Simulation summary

- BN (No. 216), defect pair of a C-for-N substitution and a Si-for-B substitution (CN–SiB), charge 0, atom: B with 1 C at 1.55 Å and 3 N at 1.56 to 1.59 Å, 1.5 Å from the defect: r2SCAN net Bader charge on B in the ground state 2.12 e, Bader charge difference Δq of B (defective minus pristine crystal) -0.07 e
- Ni (No. 225), interstitial B (B(i)) diffusion, ferromagnetic, at the highest saddle for diffusion in three dimensions, B next to 6 Ni: RPBE B Bader charge 0.11 e, volume of the B atom's Bader basin 6.4 Å³, μ(B) 0.03 μB, net magnetic moment change vs. the perfect lattice -2.6 μB